First-principles data

beta-gallium oxide, complex formed by N incorporated on the O sublattice and Mg incorporated on the Ga sublattice, charge +3, spin 1/2, on the O site with 3 Ga at a mean 1.91 Å and the Ga site with 6 O at a mean 2.00 Å, about C1 symmetry, nucleus: Ga with 4 O at 1.77 to 1.98 Å, 2.58 Å from the atom with the most spin by HSE06 (remark: the isotropic part lacks core polarization) => isotropic hyperfine parameter a(⁶⁹Ga) 75.9 MHz, anisotropic part (A∥ − a_iso)/2 of the ⁶⁹Ga hyperfine interaction 7.03 MHz
wurtzite gallium nitride, complex formed by Zn incorporated on the Ga sublattice and In incorporated on the Ga sublattice, charge 0, spin 1/2, about Cs symmetry, nucleus: Ga with 4 N at 1.93 to 1.96 Å, 5.04 Å from the atom with the most spin, mean of 2 alike by DD-PBE0 on HSE06 geometries (remark: the isotropic part lacks core polarization) => isotropic hyperfine parameter a(⁶⁹Ga) -17.0 MHz, anisotropic part (A∥ − a_iso)/2 of the ⁶⁹Ga hyperfine interaction 2.41 MHz
theta-Al2O3 in C2/m, Ga on Al's site next to a vacancy of O, charge +1, spin 1/2, on the Al site with 4 O at a mean 1.77 Å and the O site with 3 Al at a mean 1.83 Å, about Cs symmetry, nucleus: Ga with 3 O at 1.83 to 1.87 Å, part of the defect and with the most spin by HSE06 (remark: this charge is never the stable one; the isotropic part lacks core polarization) => isotropic hyperfine parameter a(⁶⁹Ga) 2258 MHz, anisotropic part (A∥ − a_iso)/2 of the ⁶⁹Ga hyperfine interaction 86.4 MHz
InGaZnO4 in P2/m, Li on Zn's site next to Zn on Ga's site, Ga and Zn ordered in rows, charge +1, spin 3/2, about C1 symmetry, nucleus: Ga with 5 O at 1.87 to 2.14 Å, 1.91 Å from the atom with the most spin by HSE06 (remark: the isotropic part lacks core polarization) => isotropic hyperfine parameter a(⁶⁹Ga) -27.5 MHz, anisotropic part (A∥ − a_iso)/2 of the ⁶⁹Ga hyperfine interaction -0.37 MHz
zinc-blende GaAs in F-43m, C on As's site next to a vacancy of As, charge -1, spin 1/2, about C1 symmetry, nucleus: Ga with 4 As at 2.45 to 2.48 Å, 4.09 Å from the atom with the most spin by PBEsol on HSE06 geometries (remark: this charge is never the stable one; the isotropic part lacks core polarization) => isotropic hyperfine parameter a(⁶⁹Ga) 174 MHz, anisotropic part (A∥ − a_iso)/2 of the ⁶⁹Ga hyperfine interaction 4.95 MHz
monoclinic zirconia, complex formed by Ti incorporated on the Zr sublattice and Ga incorporated on the Zr sublattice, charge 0, spin 1/2, about C1 symmetry, nucleus: Ga with 4 O at 1.90 to 1.99 Å, part of the defect, 2.61 Å from the atom with the most spin by r²SCAN on HSE06 geometries (remark: a lower, rearranged state exists; the isotropic part lacks core polarization; in a test radical the isotropic part was over 25% off the all-electron value) => isotropic hyperfine parameter a(⁶⁹Ga) -39.1 MHz, anisotropic part (A∥ − a_iso)/2 of the ⁶⁹Ga hyperfine interaction 0.50 MHz
4H-silicon carbide, complex formed by Ga incorporated on the Si sublattice and C on the Si site, 4H polytype, charge 0, spin 1/2, on the hexagonal site of Si and the quasi-cubic site of Si, about Cs symmetry, nucleus: Ga with 4 C at 1.97 to 2.20 Å, part of the defect, 2.2 Å from the atom with the most spin by HSE06 (remark: the isotropic part lacks core polarization) => isotropic hyperfine parameter a(⁶⁹Ga) -178 MHz, anisotropic part (A∥ − a_iso)/2 of the ⁶⁹Ga hyperfine interaction 34.9 MHz
bixbyite indium oxide in Ia-3, no. 206, complex formed by the O self-interstitial and Ga incorporated on the In sublattice, charge +1, spin 1/2, on the In site with 6 O at a mean 2.19 Å, about C1 symmetry, nucleus: Ga with 6 O at 1.90 to 2.21 Å, part of the defect, 2.01 Å from the atom with the most spin by PBEsol on HSE06 geometries (remark: the isotropic part lacks core polarization) => isotropic hyperfine parameter a(⁶⁹Ga) -37.9 MHz, anisotropic part (A∥ − a_iso)/2 of the ⁶⁹Ga hyperfine interaction -0.70 MHz